First-principles data

tetragonal PbCdTl2S4 (space group P4/nbm, no. 125) | PBEsol | mean atomic volume 24.8 Å³/atom